crystal & theory & result \\
\hline
fcc Cu(111) deposited on orthorhombic Ag₃PS₄(100), fit 2 & r²SCAN+rVV10 & shortest interatomic distance across the interface 2.26 Å; interface dipole potential -0.0945 eV \\
Im-3m Ta(110) on P3121 Te(10-10) & r²SCAN+rVV10 & shortest interatomic distance across the interface 2.67 Å; interface dipole potential 0.278 eV \\
Fd-3m SrPd2(100) on Cm InGa3N4(010) [wurtzite (11-20)] & r²SCAN+rVV10 & shortest interatomic distance across the interface 2.11 Å; interface dipole potential -0.839 eV \\
R32 Ni3S2(10-11) on P-3m1 MgAl2C2(0001) & r²SCAN+rVV10 & shortest interatomic distance across the interface 2.13 Å; interface dipole potential 0.897 eV \\
tetragonal Hf₅Te₄(110) deposited on orthorhombic Ca₂Ge(001) & r²SCAN+rVV10 & shortest interatomic distance across the interface 2.76 Å; interface dipole potential 0.745 eV \\
R-3m Y2C(0001) on P63/mmc MoSe2(0001) & r²SCAN+rVV10 & shortest interatomic distance across the interface 2.83 Å; interface dipole potential -0.697 eV \\
hexagonal AuSn(101̄1) deposited on cubic SiC₂N₄(100) & r²SCAN+rVV10 & shortest interatomic distance across the interface 2.10 Å \\
hexagonal Mg(0001) deposited on TiSi2-type RuAl₂(001) & r²SCAN+rVV10 & shortest interatomic distance across the interface 2.59 Å; interface dipole potential -0.584 eV \\